Calculated properties

We ran N12 on RuRhPt6 in P4/mmm and found that its density of electronic states g(E) within roughly 0.4 eV on either side of the Fermi level is 1.550 states/eV per atom.